{"compound": "lone W adatom on the Ru-alloyed Cu(100) surface, with Ru in 25% of top-layer sites", "method": "transition-state theory on RPBE", "remark": "not checked against measurements; the adatom is metastable, as it's lower once it enters or rearranges the surface; the slab's magnetism may be an artefact; the added element's arrangement is assumed; the prefactor is assumed, and may be tenfold off", "exchange rate per path with a surface atom at 25 °C [s⁻¹]": 4e+07, "exchange rate per path with a surface atom at 100 °C [s⁻¹]": 5.6e+08, "exchange rate per path with a surface atom at 250 °C [s⁻¹]": 1.2e+10, "exchange rate per path with a surface atom at 400 °C [s⁻¹]": 7.1e+10}